DFT-r2SCAN run on RbZn4(BO3)3 (P2/c), neutral O vacancy, site 4g at 0.26 0.11 0.44, O-rich finished: E_form = 4.90 eV
DFT-r2SCAN run on TlIn3F10 (#51), point defect V_{Tl}^0, thallium-rich environment finished: E_form = 4.22 eV
r²SCAN+rVV10 run on β-GeSe2 (P21/c), neutral Ge vacancy, site 4e at 0.17 0.15 0.28, Ge-rich finished: E_form = 1.71 eV
r²SCAN+U run on Co2B2O5 (P-1), neutral O vacancy, site 2i at 0.06 0.86 0.3, O-rich finished: E_form = 6.01 eV